First-principles data

Mg₅Ir₆Sn in Cmmm, No. 65 / DFT-r2SCAN / modulus of elasticity in shear 93.2 GPa / modulus of elasticity in tension 236 GPa / transverse contraction ratio 0.27 / mass per unit volume 12.8 g/cm^3 / inverse volume compressibility 171 GPa / universal anisotropy 0.29
Mn3VSb2(PO4)6 in R3 / r²SCAN+U shifted to the HSE06 gap / static refractive index n(0) 2.06 / ε_inf 4.26 / refractive index at a wavelength of 589 nm 1.25 / long-wavelength Δn 0.006 / birefringence Δn at 589 nm 0.043 / direct absorption onset at α = 1 μm⁻¹ 1.77 eV
NaAlCr₂O₈ in C2/m, No. 12 / DFT-HSE06 / calculated bandgap energy 3.57 eV
FrNH₂ in P2₁/m, No. 11 / DFT-r2SCAN / electron mass 15° off the [101̄] direction 0.29 m₀ / [101]-direction electron mass 0.35 m₀ / effective mass of electrons along the crystallographic b axis 0.38 m₀
CaInSn in P6₃/mmc, No. 194 / DFT-r2SCAN / reflectivity for light of wavelength 450 nm 57 % / reflectivity for light of wavelength 550 nm 59 % / reflectivity for light of wavelength 633 nm 58 % / reflectivity for light of wavelength 650 nm 58 %
Ni₄IrPt₃ in C2/m, No. 12 / DFT-r2SCAN / ⟨V_Bader⟩(Ni) 9.8 Å³ / ⟨V_Bader⟩(Ir) 15.9 Å³ / ⟨V_Bader⟩(Pt) 16.3 Å³
In₂Bi in P6₃/mmc, No. 194 / r²SCAN+rVV10 / ⟨V_Bader⟩(In) 25.9 Å³ / ⟨V_Bader⟩(Bi) 33.1 Å³
LaIrSb₂ in Cmmm, No. 65 / r²SCAN+rVV10 / size of the Sb NMR quadrupolar coupling CQ 355 MHz / highest ν_NQR(Sb) 105 MHz
Lu(SeO3)Cl in Pnma / DFT-r2SCAN / effective mass of electrons along the crystallographic b axis 1.8 m₀ / electron effective mass along [100] 8.3 m₀ / electron mass parallel to the c-axis 10 m₀
In₂UI₈ in C2/m, No. 12 / r²SCAN+rVV10 / avg. Bader charge (In) 0.83 e / avg. Bader charge (U) 1.98 e / avg. Bader charge (I) -0.46 e
YIrB in P6̄m2, No. 187 / DFT-r2SCAN / avg. Bader charge (Y) 1.76 e / avg. Bader charge (Ir) -1.63 e / avg. Bader charge (B) -0.13 e
YRh₂In in P4/mmm, No. 123 / DFT-r2SCAN / ε2^inter(0.5 eV) 14 / ε2^inter(0.75 eV) 30 / ε2^inter(1 eV) 48 / ε2^inter(1.25 eV) 50 / ε2^inter(1.5 eV) 28 / ε2^inter(2 eV) 25